Computed values

| crystal | symmetry | system | theory | calculated band-gap energy [eV] |
|---|---|---|---|---|
| Ca1 Ge1 Zn1 | F-43m | lattice parameters set to CaZnSn values | WC | 0.00 |
| Ni1 Sn2 Y1 Zn1 | I-4m2 | - | PBEsol+DMFT | 0.00 |
| ordered Ga0.5Al0.5P0.75Sb0.25 | C2 | - | r2SCAN | 1.41 |
| ordered Mg0.2Cd0.8Se | I-4 | lattice parameters set to MgCd4S5 values | HSE06 | 2.30 |